At the HSE06 level, a Si atom (bonded to 3 O at 1.62 to 1.65 Å; 1.4 Å from the defect's centre; 3.1 Å into the amorphous SiO2 from the interface at the C face (000-1) of 4H-SiC) at an O vacancy (charge 0; 3.8 Å into the amorphous SiO2 from the interface at the C face (000-1) of 4H-SiC) in a stack of SiO<sub>2</sub> on the polar planes of SiC (4H polytype) (remark: one small model of the interface) shows a ground-state IAO charge of Si of 1.41 e.
According to HSE06, a Si atom (bonded to 3 Si at 2.25 to 2.35 Å; 0.0 Å from the defect's centre; 1.4 Å into the Si from the interface) at a Si dangling bond (backed by three Si, a model of the Pb1 centre) (charge +1; 1.4 Å into the Si from the interface) in a stack of SiO<sub>2</sub> on (001)-oriented Si with 1.5% compressive biaxial strain applied (remark: one small model of the interface) has a ground-state IAO charge of Si of 0.14 e.
According to HSE06, a Si atom (bonded to 1 H at 1.51 Å and 4 O at 1.71 to 1.74 Å; bonded to the added H; 3.2 Å into the amorphous SiO2 from the interface) at interstitial H (charge -1; 4.3 Å into the amorphous SiO2 from the interface) in a stack of SiO<sub>2</sub> on the (001) surface of Si<sub>0.75</sub>Ge<sub>0.25</sub> constrained in plane to the silicon lattice (remark: one small model of the interface; the alloy is an ordered stand-in) has a ground-state IAO charge of Si of 1.54 e.